First-principles data

At the PBE+U level, CrCuSi2O6 (space group C222) shows a cell volume per atom of 14.6 Å³/atom.
At the GFN1-xTB (tight binding) level, Si2CGe (space group R3m) ([0001] axis strained by +3%, remaining dimensions unchanged) shows an electronic density of states at the Fermi level N(EF) of 0.141 states/eV per atom, a ΔE vs. the undeformed cell of 11.53 meV atom⁻¹ and a uniaxial stress σ (positive in tension) of 7.144 GPa.